DFT results

Task: estimate the HSE06 hybrid DFT result for an As vacancy with added O near the interface of Al2O3 on cation-terminated In0.5Ga0.5As(001) (2.0 Å into the In0.5Ga0.5As from interface 1, the upper cation-terminated (001) face of In0.5Ga0.5As against Al2O3) (remark: one site in one model; shallow levels aren't counted; includes a wider rearrangement of the stack).
Answer: stable charge across the gap of In0.5Ga0.5As 1 e